First-principles data

Compound  Space group  System  Functional  Remark  Result  experimental value
InGaSc2Al2N6  Cm  -  PET-OMat-S (machine-learned potential)  -  bulk modulus B0 151 GPa  -
Ti2VN3  I4/mmm  -  PBEsol  -  DOS near EF (about ±0.2 eV) 0.550 states/eV per atom  -
GeSb2Se4  -  neutral Sb vacancy (site 1 of 2) in a sheet, 28-atom cell, from the pure elements  rev-vdW-DF2  doubtful  formation energy E_f 1.0 eV  -
CrSi2-type tantalum digermanide (0001)  -  11.3 Å thin film  r2SCAN  -  E_vac − EF 4.4 eV  -
NbV2Si6  C222  (001) surface, 19.3 Å film  PBE  -  E_vac − EF 4.2 eV  -
BAlAsBi (11-20)  R3m  5.9 Å thin film  LDA  -  E_surf 0.8 J/m²  -
AlN (aluminum nitride)  -  (110) slab, ~9 Å thick  PBE0@PBE  -  calculated band gap Eg 3.0 eV  -
NiAsP (0 1 0)  Pca21  11.1 Å thin film  PBEsol  -  average nearest-neighbor distance 2.233 angstrom; film thickness measured between the outermost atomic centers 9.149 angstrom; separation of the closest pair of atoms 2.177 angstrom  -
ordered Zr0.5Ti0.5O2 (0 0 1)  P2/c  10.3 Å thin film  PBE  -  average nearest-neighbor distance 1.936 angstrom; film thickness measured between the outermost atomic centers 8.766 angstrom; separation of the closest pair of atoms 1.785 angstrom  -
NbWMo2S8  P1  neutral S vacancy (site 1 of 8), 24-site supercell  LDA  -  DOS near EF (about ±0.4 eV) 0.311 states/eV per atom  -
ordered Mg0.4Zn0.6O  Cm  neutral Zn vacancy (site 2 of 3), 30-site supercell  r2SCAN  -  average nearest-neighbor outward relaxation at the defect site 0.214 angstrom; maximum host-atom displacement 0.220 angstrom  -
half-Heusler YAuSn  F-43m  (110) surface, 7.0 Å film  PBE  doubtful: it includes the strain energy of another functional's geometry  E_surf 1.2 J/m²  -
GdLi  Pm-3m  -  PBEsol  -  volume 25 Å³/atom  -
HfSiC2  P63mc  (11-20) surface, 8.3 Å film  HSE06@PBE  -  calculated band gap Eg 1.8 eV  -
SiO2 (silica)  Cc  (0 1 0)-oriented surface, 13.1 Å thin film  HSE06@PBE  -  electron affinity (EA) 4.3 eV  SiO2 (phase not stated): electron affinity = 0.9 eV
Sn2S3Se  Pmc21  sheet, 2 layers  HSE06@PBE  -  calculated smallest valence-to-conduction band gap at the same k-point 1.648 eV  -